DFT results

WC gives the zirconium aluminum chromium oxide Zr6AlCrO2 (space group Amm2, no. 38) (remark: doubtful: it includes the strain energy of another functional's geometry) a mixing enthalpy with respect to Cmcm Zr3AlO and Cmcm Zr3CrO of 5.480 meV/atom.